PET-OMAD-S (machine-learned potential) run on SnSi4C5 (I-4, no. 82) finished: cell volume per atom = 11 A^3/atom
AM05 run on TiNbSi2 (titanium niobium silicide) (Immm, no. 71), cell parameters taken from TiVSi2 finished: N(E) within ~0.2 eV of EF = 0.501 states/eV per atom, ⟨vF⟩ = 5.406 10⁵ m/s
r²SCAN run on La3As2Bi (P-3m1, no. 164) finished: bulk modulus K = 62 GPa
HSE06 run on AgGaS2 (Cc), on the lattice of AuGaS2 finished: computed Eg^dir = 2.280 eV [observed: unstrained AgGaS2 (chalcopyrite, I-42d): band gap = 2.75 eV]